{"formula": "initially bare Al(110), then modified (added Cl: 4.4 per nm²)", "case": "recoil ejection of AlCl from the surface, kick along the outward normal to the group fragment of 1 Al and 1 Cl as a whole with ligands that it shared with its neighbours, which has 7 Al-Al, 1 Al-Cl and 1 Cl-Al bonds to the surface and whose Al lies 2.12 Å below the highest atom, 0.90 nm² cell at 0 K", "xc": "r2SCAN molecular dynamics", "remark": "not checked against measurements", "outward kinetic energy left to the fragment of 1 Al and 1 Cl once it has escaped (estimated after a recoil of 3.208 eV) [eV]": 0.04, "outward kinetic energy left to the fragment of 1 Al and 1 Cl once it has escaped (estimated after a recoil of 3.463 eV) [eV]": 0.31, "outward kinetic energy left to the fragment of 1 Al and 1 Cl once it has escaped (estimated after a recoil of 4.321 eV) [eV]": 1.12}